Compound; Space group; Method; Result
Pa2CI2; P-3m1, no. 164; r2SCAN+rVV10; "shortest Pa–C distance 2.53 Å; shortest Pa–I distance 3.15 Å"
ZrTiCo2; P4/mmm, no. 123; DFT-r2SCAN; "shortest Ti–Co distance 2.61 Å; shortest Zr–Co distance 2.77 Å"
BeZrTe; Cmmm, no. 65; r2SCAN+rVV10; "closest Be–Be contact distance 2.11 Å; shortest Be–Te distance 2.39 Å; shortest Be–Zr distance 2.65 Å"
C7H7BF3KO; Pca21; r2SCAN+rVV10; "shortest H–C distance 1.08 Å; shortest C–O distance 1.36 Å; closest C–C contact distance 1.39 Å; shortest B–F distance 1.42 Å; shortest K–F distance 2.60 Å"
K2MgNp2Se6; C2/m, no. 12; r2SCAN+rVV10; "shortest Mg–Se distance 2.79 Å; shortest Np–Se distance 2.83 Å; shortest K–Se distance 3.28 Å"
Sr2Pt3AuAs4; P-4m2, no. 115; DFT-r2SCAN; "shortest Pt–As distance 2.48 Å; shortest Au–As distance 2.65 Å; shortest Sr–As distance 3.37 Å"
Tl2ZrSi3O9; P6_3/m, no. 176; DFT-r2SCAN; "shortest Si–O distance 1.60 Å; shortest Zr–O distance 2.09 Å; shortest Tl–O distance 2.89 Å"
Ti2Ge; I4/mmm, no. 139; DFT-r2SCAN; "closest Ti–Ti contact distance 2.61 Å; shortest Ti–Ge distance 2.63 Å"
Na3Pu3SnS8; R-3m, no. 166; DFT-r2SCAN; "shortest Sn–S distance 2.61 Å; shortest Pu–S distance 2.79 Å; shortest Na–S distance 2.92 Å"
TlMnPuBr6; P-31c, no. 163; r2SCAN+U; "shortest Mn–Br distance 2.72 Å; shortest Pu–Br distance 2.89 Å; shortest Tl–Br distance 3.32 Å"
Pt2RhAl; Cmmm, no. 65; DFT-r2SCAN; "shortest Pt–Al distance 2.71 Å; shortest Pt–Rh distance 2.71 Å"
C8H13BaCoNO10; P-1; r2SCAN+U+rVV10; "shortest O–H distance 0.97 Å; shortest C–H distance 1.09 Å; shortest C–O distance 1.24 Å; shortest C–N distance 1.47 Å; shortest Co–O distance 2.02 Å; shortest Ba–O distance 2.72 Å"
FrBrCl2; R-3m, no. 166; r2SCAN+rVV10; "shortest Br–Cl distance 2.41 Å; shortest Fr–Cl distance 3.51 Å"
KNa3Cd4F12; Im-3, no. 204; DFT-r2SCAN; "shortest Cd–F distance 2.22 Å; shortest Na–F distance 2.24 Å; shortest K–F distance 2.97 Å"
Cs2Cu2Br5; C2/m, no. 12; r2SCAN+rVV10; "shortest Cu–Br distance 2.37 Å; shortest Cs–Cu distance 3.64 Å"
CsBe2SbCl8; R-3, no. 148; r2SCAN+rVV10; "shortest Be–Cl distance 1.93 Å; shortest Sb–Cl distance 2.67 Å; shortest Cs–Cl distance 3.58 Å"
Y2CuAl3; P3m1, no. 156; DFT-r2SCAN; "shortest Cu–Al distance 2.59 Å; closest Al–Al contact distance 2.61 Å; shortest Y–Cu distance 2.94 Å; shortest Y–Al distance 3.03 Å"
SrTeSe2; Cmc2_1, no. 36; r2SCAN+rVV10; "shortest Te–Se distance 2.59 Å; shortest Sr–Se distance 3.15 Å"
alpha-hafnium diantimonide; -; DFT-r2SCAN; "closest Sb–Sb contact distance 2.92 Å; shortest Hf–Sb distance 2.95 Å"
Ir3In2S2; R-3m, no. 166; DFT-r2SCAN; "shortest Ir–S distance 2.31 Å; shortest Ir–In distance 2.80 Å"
CeNiPdP2; P4/nmm; DFT-r2SCAN; "shortest Ni–P distance 2.28 Å; shortest Pd–P distance 2.50 Å; shortest Ce–P distance 3.03 Å"
YAuSi2; P2_1/m, no. 11; DFT-r2SCAN; "closest Si–Si contact distance 2.34 Å; shortest Au–Si distance 2.41 Å; shortest Y–Si distance 2.99 Å"
SrAg2CuF6; P2_1/c, no. 14; DFT-r2SCAN; "shortest Cu–F distance 1.91 Å; shortest Ag–F distance 2.36 Å; shortest Sr–F distance 2.40 Å"
ZrMn3P2; C2/m, no. 12; DFT-r2SCAN; "shortest Mn–P distance 2.21 Å; shortest Zr–P distance 2.73 Å"